With PBEsol on HSE06 geometries, we obtain for the C_i defect in zinc-blende SiGe [F-43m] (an ordered alloy, charge +1, spin 1/2, about C2v symmetry, nucleus: Ge with 1 C at 1.88 Å and 2 Si at 2.33 Å, 1.88 Å from the atom with the most spin) (remark: sensitive to the k-mesh; rough, as it's sensitive to the k-mesh; the isotropic part lacks core polarization) a ⁷³Ge isotropic HF parameter a of 3.28 MHz and a b(⁷³Ge) (hyperfine tensor with A∥ = a + 2b) of 0.10 MHz.